Computed values

We ran DFT-PBEsol on Al₇Ni [C2/m] (-2.25% (001) biaxial strain, out-of-plane dimension fixed) and found that its elastic strain energy is 11.74 meV per atom and its avg. in-plane stress (+ = tension) is -6.021 GPa.
We ran PET-OMAD-S (machine-learned potential) on Tl₃AsSe₂S [Cm] (ε = +1.6% along [001], all other strain components zero) and found that its elastic strain energy is 0.711 meV per atom and its axial stress under uniaxial loading (tensile positive) is 0.482 GPa.
When GaIn₂S₃ [Immm] (+0.75% (001) biaxial strain) is calculated with PET-OMat-S (machine-learned potential), the elastic strain energy is 0.649 meV per atom and the avg. in-plane stress (+ = tension) is 0.623 GPa.
We ran PET-OMat-S (machine-learned potential) on InFe₂O₄ [R3̄m] (-1.5% (0001) biaxial strain) and found that its elastic strain energy is 4.545 meV per atom and its avg. in-plane stress (+ = tension) is -3.997 GPa.
When ZnInGaTe4 [C2] (+1.5% biaxial strain in the (001) plane) is calculated with PET-OMat-S (machine-learned potential), the elastic strain energy is 2.901 meV per atom and the avg. in-plane stress (+ = tension) is 0.892 GPa.
When SnSi₃Ge₄ [R3m] (-1.2% (101̄0) biaxial strain) is calculated with SevenNet-0 (machine-learned potential), the elastic strain energy is 1.951 meV per atom and the avg. in-plane stress (+ = tension) is -1.121 GPa.
We ran DFT-PBE on Hf₂PbSrO₆ [Pmm2] (+1.5% (001) biaxial strain) (remark: doubtful) and found that its elastic strain energy is 5.549 meV per atom.
When SnGeSi₆ [P4̄2m] (+0.75% strain applied along the [110] axis) is calculated with GFN1-xTB (tight binding), the elastic strain energy is 0.407 meV per atom and the axial stress under uniaxial loading (tensile positive) is 0.762 GPa.
We ran PET-OMAD-S (machine-learned potential) on monoclinic HfO₂ [P2₁/c] (+1% (010) biaxial strain, out-of-plane dimension fixed) and found that its elastic strain energy is 2.795 meV per atom and its avg. in-plane stress (+ = tension) is 3.986 GPa.
We ran DFT-PBE on Ni₂Pt₂GeSi₃ [Pm] (+1.6% (100) biaxial strain) (remark: doubtful) and found that its elastic strain energy is 5.245 meV per atom.
When SnSiGe₂ [P4̄m2] (ε = +3.6% along [001], all other strain components zero) is calculated with DFT (r2SCAN), the elastic strain energy is 10.70 meV per atom and the axial stress under uniaxial loading (tensile positive) is 3.991 GPa.
We ran PET-OMat-S (machine-learned potential) on AlGaO₃ [Cm] (+1.5% (001) biaxial strain, out-of-plane dimension fixed) and found that its elastic strain energy is 5.810 meV per atom and its avg. in-plane stress (+ = tension) is 5.827 GPa.
We ran AM05 on Na₂KCl₃ [Immm] (+1% strain applied along the [100] axis) and found that its elastic strain energy is 0.234 meV per atom and its axial stress under uniaxial loading (tensile positive) is 0.284 GPa.
We ran CHGNet 0.3.0 (machine-learned potential) on Ni₄Fe₃Mn [P2/m] (-1.5% (001) biaxial strain) and found that its elastic strain energy is 2.923 meV per atom and its avg. in-plane stress (+ = tension) is -2.885 GPa.
We ran PET-OMat-S (machine-learned potential) on a freestanding sheet of MoWSe₄ (both in-plane lattice constants changed by +2%) and found that its elastic strain energy is 9.958 meV per atom and its mean normal membrane stress (tension positive) is 2.436 N/m.
When AuCuSn2 [Imm2] (+2% biaxial strain in the (010) plane) is calculated with SevenNet-0 (machine-learned potential), the elastic strain energy is 4.619 meV per atom and the avg. in-plane stress (+ = tension) is 1.713 GPa.
When Zr₃HfSe₈ [P3̄m1] (+1.6% (0001) biaxial strain) is calculated with r2SCAN+rVV10, the elastic strain energy is 5.555 meV per atom and the avg. in-plane stress (+ = tension) is 2.124 GPa.
When LaYS3 [P3m1] (+2.4% uniaxial strain along [0001]) is calculated with PET-OMAD-S (machine-learned potential), the elastic strain energy is 1.980 meV per atom and the axial stress under uniaxial loading (tensile positive) is 1.055 GPa.
We ran DFT-PBEsol on Ti₂CaSrO₆ [I4̄2m] (+0.8% (001) biaxial strain) and found that its elastic strain energy is 1.244 meV per atom and its avg. in-plane stress (+ = tension) is 2.475 GPa.
We ran MACE-MPA-0 (machine-learned potential) on Zn₂SiO₄-II (ε = +3.6% along [001], all other strain components zero) and found that its elastic strain energy is 7.983 meV per atom and its axial stress under uniaxial loading (tensile positive) is 5.894 GPa.
When CdI2-type SnSe₂ (-1% (0001) biaxial strain) is calculated with PBE+D3(BJ), the elastic strain energy is 1.849 meV per atom and the avg. in-plane stress (+ = tension) is -1.170 GPa.
When wurtzite BeO [P63mc] (-0.5% biaxial strain in the (0001) plane) is calculated with DFT (r2SCAN), the elastic strain energy is 0.633 meV per atom and the avg. in-plane stress (+ = tension) is -2.790 GPa.
We ran MACE-MPA-0+D3(BJ) (machine-learned potential) on GaIn₃Se₄ [P3m1] (-1% (112̄0) biaxial strain) and found that its elastic strain energy is 1.105 meV per atom and its avg. in-plane stress (+ = tension) is -0.624 GPa.
We ran MEAM (force field) on Ni₆FeMn [P4/mmm] (+3.6% (110) biaxial strain) and found that its elastic strain energy is 28.54 meV per atom and its avg. in-plane stress (+ = tension) is 10.73 GPa.